formula; symmetry; theory; remark; excess enthalpy over a mechanical mixture of P4/nmm CoAlGe and P4/nmm CoAlSi [meV atom⁻¹]
Al4Co4Si3Ge; I4mm, #107; r2SCAN meta-GGA; doubtful: the cells may be in different spin or electronic states, so their differences needn't come from the stated change; 9.280